First-principles data

r²SCAN+rVV10 predicts that TiB (101) [Pnma]/Ru$_5$Si$_3$ (110) [Pbam] has a work of separation W$_{sep}$ of 5.46 J/m2, a shortest nearest-neighbour distance across the interface of 2.08 Å and a ΔΦ (film relative to the substrate) of -1.39 eV. r²SCAN+rVV10 predicts that SrBi$_2$O$_4$ (100) [C2/m]/CuGaTe$_2$ (110) [I$\bar{4}$2d] has a work of separation W$_{sep}$ of 0.57 J/m2, a shortest nearest-neighbour distance across the interface of 1.84 Å and an interfacial dipole of -2.24 eV. r²SCAN+rVV10 predicts that NbIr$_3$ (110) [Pm$\bar{3}$m]/NdPdBi (110) [F$\bar{4}$3m] has a shortest nearest-neighbour distance across the interface of 2.71 Å and an interfacial dipole of 1.03 eV. r²SCAN+rVV10 predicts that CsHgF$_3$ (110) [Pm$\bar{3}$m]/AgGaTe$_2$ (101) [I$\bar{4}$2d] has a work of separation W$_{sep}$ of 0.85 J/m2, a shortest nearest-neighbour distance across the interface of 1.83 Å and an interfacial dipole of 0.43 eV. r²SCAN+rVV10 predicts that LiAlSi (100) [F$\bar{4}$3m]/Nb$_2$Se$_9$ (001) [P$\bar{1}$] has a work of separation W$_{sep}$ of 1.79 J/m2, a shortest nearest-neighbour distance across the interface of 2.39 Å and an interfacial dipole of -0.52 eV. r²SCAN+rVV10 predicts that the Ti (0001)/Ta$_2$C (01$\bar{1}$2) interface (remark: this method failed its lab check) has a work of separation W$_{sep}$ of 4.19 J/m2, a work of adhesion (capped at twice the metal surface energy) of 4.19 J/m2 and a wetting angle of 42 degrees. r²SCAN+rVV10 gives I4/mcm Zr2Si(101) on P63/mmc Be(10-10) a work of separation W$_{sep}$ of 2.90 J/m2, a shortest nearest-neighbour distance across the interface of 2.28 Å and a ΔΦ (film relative to the substrate) of -1.16 eV. r²SCAN predicts that ScPd in contact with AlN (0001) has an interfacial energy of 1.68 J/m2. r²SCAN+rVV10 with HSE06 band edges predicts that La$_2$O$_3$ (01$\bar{1}$1) [P$\bar{3}$m1]/BaZnOS (011) [Cmcm] has a ΔE$_v$ (film relative to the substrate) of -1.37 eV and a ΔE$_c$ (film relative to the substrate) of 0.52 eV. r²SCAN+rVV10 gives Au (111) [Fm$\bar{3}$m]/C (0001) [P6$_3$/mmc] a work of separation W$_{sep}$ of 0.51 J/m2, a shortest nearest-neighbour distance across the interface of 3.44 Å and a ΔΦ (film relative to the substrate) of 1.05 eV. r²SCAN+rVV10 predicts that SnSe (100) [Pnma]/Sc$_2$O$_2$S (0001) [P6$_3$/mmc] has a work of separation W$_{sep}$ of 0.42 J/m2, a shortest nearest-neighbour distance across the interface of 2.92 Å and an interfacial dipole of -0.13 eV. r²SCAN+rVV10 predicts that Ag(001) on LiTaO3(10−10) (lithium niobate structure) has an interface spacing of 1.97 Å. r²SCAN+rVV10 with HSE06 band edges gives MoTeSe/Mo$_{0.5}$W$_{0.5}$Te$_2$ bilayer a ΔE$_c$ (top layer relative to the bottom layer) of -0.468 eV. r²SCAN with HSE06 band edges gives largely disordered AgAl on amorphous Al2O3 with 7 O/nm² between them (remark: a learned potential made the glass; doubtful) a p-SBH of 4.396 eV. r²SCAN predicts that HfOs in contact with β-Ga$_2$O$_3$ (001) has an interfacial energy of -1.74 J/m2. r²SCAN with HSE06 band edges predicts that crystalline NbRe on amorphous HfO2 with 4.5 O/nm² between them (remark: a learned potential made the glass; doubtful) has a p-SBH of 3.734 eV. r²SCAN+rVV10 with HSE06 band edges gives SrMg$_2$N$_2$ (0001) [P$\bar{3}$m1]/WSe$_2$ (0001) [P6$_3$/mmc] a ΔE$_v$ (film relative to the substrate) of 0.38 eV and a ΔE$_c$ (film relative to the substrate) of 1.91 eV. r²SCAN+rVV10 predicts that Ti$_2$GaN (0001) [P6$_3$/mmc]/ErAs (100) [Fm$\bar{3}$m] has a work of separation W$_{sep}$ of 2.61 J/m2, a shortest nearest-neighbour distance across the interface of 2.57 Å and a ΔΦ (film relative to the substrate) of 0.77 eV. r²SCAN gives IrGe on 3C-SiC(110) an interfacial energy of 1.83 J/m2. r²SCAN with HSE06 band edges predicts that ScGa on ZnO(0001) (remark: this method failed its lab check) has an n-SBH of -0.74 eV and a p-SBH of 3.24 eV. r²SCAN gives hydrogen interstitial at the interface between type-A NiSi$_2$(111) and Si(111) (areal density 1.95 × 10¹⁴ cm⁻²) (remark: another sort of site lies lower; an idealized interface; this method failed its lab check) an energy of an interstitial in bulk Si relative to the main interface site of 1.35 eV, an E$_{rel}$ of the interface interstitial vs. the main interface site of 0.00 eV, an energy difference, bulk interstitial in NiSi$_2$ minus principal interface site of 1.45 eV and a ΔE (substituting for Si in bulk NiSi$_2$, relative to the main interface site) of 0.62 eV. r²SCAN predicts that Sc$_5$Si$_3$ in contact with Si (111), with Mo segregated at the interface has an interfacial energy of 0.33 J/m2. HSE06 + SOC predicts that the AlGaN (Al fraction 0.1875)/In$_{0.1875}$Al$_{0.6875}$Ga$_{0.125}$N heterojunction on a (0001) GaN substrate has a ΔE$_c$ (second layer relative to the first layer) of 0.022 eV, a calculated bandgap of the first layer of 3.572 eV and a calculated bandgap of the second layer of 3.781 eV. r²SCAN with HSE06 band edges predicts that Fe in contact with InAlAs$_2$ (001) (remark: this method failed a lab check: a barrier's change between two contacts on one III–V crystal; this method failed a lab check: a barrier's change between two nitrides or other such compounds on Si or Ge) has an n-SBH of 0.70 eV and a p-SBH of 0.66 eV.